Task: estimate the DFT (r2SCAN) result for orthorhombic SrAg2Al [Pnma].
Answer: real part of the dielectric constant at a wavelength of 633 nm -7.7 and imaginary part of the dielectric constant at a wavelength of 633 nm 20

Q: What does DFT (r2SCAN) give for tetragonal Li4CuZnGa2 [P-4m2]?
A: The real part of the dielectric constant at a wavelength of 633 nm is -12 and the imaginary part of the dielectric constant at a wavelength of 633 nm is 2.3.

Q: What does DFT (r2SCAN) give for monoclinic Mg2Pd8In [C2/m]?
A: The real part of the dielectric constant at a wavelength of 633 nm is -7.6 and the imaginary part of the dielectric constant at a wavelength of 633 nm is 19.

Q: What does DFT (r2SCAN) give for hexagonal Nb6FeAl2 [P-62m]?
A: The real part of the dielectric constant at a wavelength of 633 nm is 3.2 and the imaginary part of the dielectric constant at a wavelength of 633 nm is 26.